Calculations on Cr incorporated on the Hf sublattice (Cr(Hf)) in monoclinic hafnium oxide (No. 14) (q = +2, S = 1, approximate C1 symmetry) with PBEsol on HSE06 geometries (remark: a lower, rearranged state exists; not a gapped ground state in this method) yield a net spin on all the Cr atoms of 1.02 electrons, a net spin on all the Hf atoms of 0.00 electrons and a net spin on all the O atoms of 0.98 electrons.